When TaCl5 adsorbed on bare bixbyite Y2O3(111) (coverage 0.52 per nm², intact) is calculated with HSE06-D3//r2SCAN+rVV10 (remark: not checked against measurements), the adsorption energy (negative if bound) is -4.47 eV.
When cyclo[C(CCH₂)CHCHCHCH] adsorbed on the mixed Ru/Si-terminated (110) surface of CsCl-type RuSi is calculated with optB88-vdW//rev-vdW-DF2 (remark: the same calculation in rev-vdW-DF2 missed its lab check), the adsorption energy (negative if bound) is -2.35 eV and the formation energy (against CH4(g) and H2(g)) is 7.74 eV.
We ran rev-vdW-DF2 on ZrCl4 adsorbed on W(110), with half a layer of O in threefold hollows (2×1) (coverage 0.88 per nm², intact) (remark: not checked against measurements; at best metastable, as a reacted form is lower in r2SCAN+rVV10) and found that its adsorption energy (negative if bound) is -1.92 eV.
When HCl on Ge(100)-(2×1) with each dimer atom capped by a single H (undissociated, 0.78 molecules/nm²) is calculated with rev-vdW-DF2//r2SCAN+rVV10 (remark: not checked against measurements), the adsorption energy (negative if bound) is -0.18 eV.
When SF₆ adsorbed on bare bixbyite-structured In₂O₃(111) (undissociated, 0.56 molecules/nm²) is calculated with rev-vdW-DF2//r2SCAN+rVV10 (remark: not checked against measurements), the adsorption energy (negative if bound) is -0.26 eV.
We ran RPBE-D3//r2SCAN+rVV10 on NH/fluorinated m-HfO₂(1̄11) (18.3 F nm⁻²) (undissociated, 0.76 molecules/nm²) (remark: not checked against measurements; the surface is metastable, as it has a lower form; a bond of the surface opens) and found that its adsorption energy (negative if bound) is -1.92 eV.
When HCHO* on Ni(111) is calculated with rev-vdW-DF2 (remark: this method missed its lab check), the adsorption energy (negative if bound) is -1.02 eV and the formation energy (against CH4(g), H2O(g) and H2(g)) is 1.32 eV.
We ran rev-vdW-DF2 on C2H4 adsorbed on Al-terminated RuAl(100) precovered with 9.3 Al per nm² (1.07 nm² cell) (remark: this method missed its lab check on clean surfaces) and found that its adsorption energy (negative if bound) is -0.96 eV and its change in adsorption energy from the clean surface (positive if weaker) is -0.02 eV.